Simulation summary

| formula | symmetry | case | method | remark | result | experiment |
|---|---|---|---|---|---|---|
| AuCuLi2O2 | Fmmm, no. 69 | - | PBEsol | doubtful | hole effective mass mh* harmonically averaged over directions 5.385 m₀ | - |
| Ge8SSe5Te2 | Pm, no. 6 | - | rev-vdW-DF2 | - | hole effective mass mh* harmonically averaged over directions 0.397 m₀ | - |
| ordered Sn0.5Si0.5C | P63mc, no. 186 | - | PBE | - | hole effective mass mh* harmonically averaged over directions 0.489 m₀; arithmetic mean of the Voigt and Reuss shear moduli 115.7 GPa; Young's modulus E in the Hill approximation 279.4 GPa; C11 320.7 GPa; C12 87.89 GPa | - |
| ordered Sn0.375Si0.625 | P-43m, no. 215 | - | PBEsol | - | hole effective mass mh* harmonically averaged over directions 0.159 m₀; arithmetic mean of the Voigt and Reuss shear moduli 41.79 GPa; Young's modulus E in the Hill approximation 104.1 GPa; Γ-point frequency of the computational cell's topmost phonon branch 423.9 cm⁻¹; mixing enthalpy (reference states: Si and Sn, both in space group Fd-3m) 136.0 meV atom⁻¹ | - |
| ordered Sb2Se1.5Te1.5 | C2/m, no. 12 | 2D form, 1 monolayer | PBE+D3 | - | hole effective mass mh* harmonically averaged over directions 1.023 m₀ | - |
| Mg4SeSTe2 | Pm | - | rSCAN | doubtful | hole effective mass mh* harmonically averaged over directions 0.548 m₀ | - |
| GeSn5N8 | Pm | - | r2SCAN | doubtful | hole effective mass mh* harmonically averaged over directions 2.149 m₀ | - |
| Al2Ga2SbAs3 | Pm, no. 6 | - | r2SCAN | - | hole effective mass mh* harmonically averaged over directions 0.136 m₀ | - |
| tin monoxide | Pmn21, no. 31 | 2D form, 2 monolayers | SCAN | doubtful | hole effective mass mh* harmonically averaged over directions 3.284 m₀ | - |
| CrOCl | Pmmn | sheet, 2 layers | r2SCAN+rVV10 | - | hole effective mass mh* harmonically averaged over directions 0.883 m₀; maximum atom-resolved spin moment 2.436 μB | - |
| ordered InTe0.5Se0.5 | R3m, no. 160 | 2D form, 2 monolayers | LDA (VWN) | - | hole effective mass mh* harmonically averaged over directions 1.517 m₀ | - |
| ordered Ba0.2Sr0.8O | Immm, no. 71 | - | PBE | doubtful | hole effective mass mh* harmonically averaged over directions 0.874 m₀ | - |
| strontium tellurite | P21/m, no. 11 | - | PBEsol | - | hole effective mass mh* harmonically averaged over directions 0.501 m₀; arithmetic mean of the Voigt and Reuss shear moduli 22.46 GPa; Young's modulus E in the Hill approximation 59.46 GPa; Γ-point frequency of the computational cell's topmost phonon branch 731.6 cm⁻¹; isotropic Poisson ratio (VRH) 0.323; vL (polycrystal) 3.990 km s⁻¹ | - |
| ordered Hg0.5Mg0.5Se | P3m1, no. 156 | - | PBE+D3(BJ) | - | hole effective mass mh* harmonically averaged over directions 0.131 m₀ | - |
| K2BiSbO6 | R3 | - | PBE | doubtful | hole effective mass mh* harmonically averaged over directions 6.258 m₀ | - |
| NiZnRb2Cl6 | P-3m1, no. 164 | - | PBEsol | doubtful | hole effective mass mh* harmonically averaged over directions 2.022 m₀ | - |
| Sn2Si3Ge5 | C2 | - | WC | - | hole effective mass mh* harmonically averaged over directions 0.083 m₀ | - |
| shcherbinaite (vanadium pentoxide) | - | 2D form, 1 monolayer | LDA | - | hole effective mass mh* harmonically averaged over directions 3.725 m₀ | - |
| Ti2SiGeN4O2 | P1, no. 1 | - | PBEsol | doubtful | hole effective mass mh* harmonically averaged over directions 1.775 m₀; Γ-point frequency of the computational cell's topmost phonon branch 943.0 cm⁻¹ | - |
| Hf2SiGeO8 | Immm | - | SCAN | - | hole effective mass mh* harmonically averaged over directions 1.693 m₀ | - |
| TaSbNbAsO10 | Amm2, no. 38 | - | PBE | doubtful | hole effective mass mh* harmonically averaged over directions 3.501 m₀ | - |
| LiNH2O3 | P21/c, no. 14 | 2D form, 1 monolayer | rev-vdW-DF2 | doubtful | hole effective mass mh* harmonically averaged over directions 4.316 m₀ | - |
| ordered Mg0.8Zn0.2O | I4/m, no. 87 | - | PBEsol | doubtful | hole effective mass mh* harmonically averaged over directions 2.381 m₀ | - |
| γ-indium monoselenide | R3m, no. 160 | 2D form, 3 monolayers | rev-vdW-DF2 | - | hole effective mass mh* harmonically averaged over directions 1.452 m₀ | - |
| Hf3S4Se2 | C2/m, no. 12 | - | PBE+D3(BJ) | - | hole effective mass mh* harmonically averaged over directions 0.293 m₀ | - |
| ZnHgMg2Te4 | C2, no. 5 | - | PBE | - | hole effective mass mh* harmonically averaged over directions 0.264 m₀ | - |
| NbTaLi2O6 | C2, no. 5 | - | PBEsol | doubtful | hole effective mass mh* harmonically averaged over directions 1.418 m₀ | - |
| zinc metasilicate | C2/m, no. 12 | - | PBEsol | doubtful | hole effective mass mh* harmonically averaged over directions 1.171 m₀ | - |
| Pb2ZrTiO6 | Fm-3m | - | PBEsol | - | hole effective mass mh* harmonically averaged over directions 0.437 m₀; arithmetic mean of the Voigt and Reuss shear moduli 23.29 GPa; Young's modulus E in the Hill approximation 66.99 GPa; C11 322.4 GPa; C12 108.9 GPa; C44 1.73 GPa | PbZr0.5Ti0.5O3 (alloy): shear modulus 30 GPa (ceramic, sample possibly porous) |
| LaYGe2O7 | C2, no. 5 | - | PBEsol | doubtful | hole effective mass mh* harmonically averaged over directions 1.904 m₀ | - |
| ZrCl4 | P2/c | - | LDA | doubtful | hole effective mass mh* harmonically averaged over directions 1.429 m₀ | - |
| Pb2SeSO6 | Pm | - | PBEsol | - | hole effective mass mh* harmonically averaged over directions 1.891 m₀; arithmetic mean of the Voigt and Reuss shear moduli 20.07 GPa; Young's modulus E in the Hill approximation 53.71 GPa; Γ-point frequency of the computational cell's topmost phonon branch 897.6 cm⁻¹; isotropic Poisson ratio (VRH) 0.338; vL (polycrystal) 3.458 km s⁻¹ | - |